DFT results

Formula; System; Functional; Remark; Result
Co(EtCp)2 adsorbed on hydroxylated α-Al2O3(0001), with 15.3 bridging OH per nm²; coverage 0.73 per nm², intact; r²SCAN+rVV10; -; "shortest nonbonded H···O distance between adsorbate H and surface O 2.30 Å; largest change in Co-C bond length on adsorption 0.037 Å; largest Δd(C-C) on adsorption 0.017 Å"
tricarbonyl(2,3-dimethylbutadiene)ruthenium adsorbed on amorphous SiO2 with 2.1 OSiMe3 and 2.1 OH per nm²; coverage 0.69 per nm², intact; r²SCAN+rVV10; "one small patch, and a learned potential made the glass; the surface is metastable, as it has a lower form"; shortest nonbonded H···O distance between adsorbate H and surface O 2.52 Å
RuCp2 adsorbed on 4H-SiC(0001), with one OH on each top Si atom; coverage 1.02 per nm², intact; r²SCAN+rVV10; an idealized termination; shortest nonbonded H···O distance between adsorbate H and surface O 2.34 Å
NEt3 adsorbed on bare α-MoO3(010); coverage 0.77 per nm², intact; r²SCAN+rVV10; the gap nearly closes, so it's sensitive to the cell and method; "shortest nonbonded H···O distance between adsorbate H and surface O 2.32 Å; largest change in C-N bond length on adsorption -0.018 Å; largest change in C-H bond length on adsorption -0.013 Å; largest Δd(C-C) on adsorption 0.010 Å"